DFT results

- La2Rh3Si5 in Ibam: r2SCAN, quasi-harmonic to first order mean linear thermal expansion coefficient at 300 K from r2SCAN 8.8 ppm/°C, r²SCAN mean coefficient of linear thermal expansion (CLTE) between 300 and 1000 K 9.5 ppm/°C, mode-averaged Grüneisen parameter at 300 K calculated with the r²SCAN functional 1.68, isochoric temperature derivative of pressure at 300 K from r2SCAN 3.66 MPa/K